Calculations on the (210) surface of ZrCrP (Pnma) (outermost layer P, subsurface Zr) with DFT-r2SCAN yield a work function φ of 4.00 eV.

With DFT-r2SCAN, we obtain for the (100) surface of ZnB3O4(OH)3 (P2_1/c) (outermost layer O, subsurface BH) an E − E_VBM of occupied surface states of 0.46 eV and a mean of the two principal surface stresses (tension positive) of -0.1 N/m.

With r2SCAN+U, we obtain for a neutral Mn vacancy in YMn3Al4O12 (Im-3) (Mn-rich) a net moment change of 5 μB.

With DFT-HSE06, we obtain for silicon on the carbon site complexed with fluorine incorporated on the carbon sublattice in 4H-silicon carbide (P6_3mc) a pairing energy ((F_C–Si_C)³⁺ from F_C³⁺ + Si_C⁰, energy released on pairing) of 0.24 eV, a pairing energy ((F_C–Si_C)⁺ from F_C⁺ + Si_C⁰, energy released on pairing) of 1.42 eV, a pairing energy ((F_C–Si_C)⁰ from F_C⁰ + Si_C⁰, energy released on pairing) of 1.51 eV and a pairing energy ((F_C–Si_C)⁻ from F_C⁻ + Si_C⁰, energy released on pairing) of 1.51 eV.

Calculations on scandium incorporated on the zirconium sublattice complexed with carbon incorporated on the oxygen sublattice in monoclinic zirconia with DFT-HSE06 (remark: C_O(+6) may not be converged) yield a pairing energy ((C_O–Sc_Zr)⁵⁺ from C_O⁶⁺ + Sc_Zr⁻, energy released on pairing) of 1.71 eV.

With DFT-HSE06, we obtain for O vacancy in C15H18N2O2S (P-1) (site 2i at 0.37 0.4 0.71) an ε(+/0) − Ev of 0.29 eV and an Ec − ε(+/0) of 3.66 eV.

With DFT-HSE06, we obtain for yttrium incorporated on the hafnium sublattice complexed with lanthanum incorporated on the hafnium sublattice in monoclinic hafnium oxide (remark: the host may rearrange around La_Hf–Y_Hf(0)) an ε(0/2-) − Ev of 1.16 eV and an Ec − ε(0/2-) of 4.53 eV.

With DFT-HSE06, we obtain for selenium incorporated on the arsenic sublattice in Ca5Ga2As6 (Pbam) (Wyckoff site 4h, x = 0.16, y = 0.1, z = 0.5) (remark: further charges may be stable) an ε(+/-) − Ev of 0.61 eV and an Ec − ε(+/-) of 0.09 eV.

With DFT-HSE06, we obtain for the (001) surface of ScAl7N8 (Cm) (outermost layer ScAlN2, subsurface Al2N2, from the bulk band edges) an electron affinity of -0.28 eV.

With r2SCAN with HSE06 band edges, we obtain for nitrogen incorporated on the oxygen sublattice in LiGeBO4 (I-4) (under the most favorable growth conditions for the defect) a defect formation energy at mid-gap of 2.92 eV.

With r2SCAN+rVV10, we obtain for the (001) surface of Tl2CS3 (C2/c) (ending in S over Tl, from the bulk band edges) an electron affinity of 3.09 eV.

With DFT-r2SCAN, we obtain for the (103) surface of SrPd2Ge2 (I4/mmm) (ending in Pd over Ge) a mean of the two principal surface stresses (tension positive) of 0.3 N/m.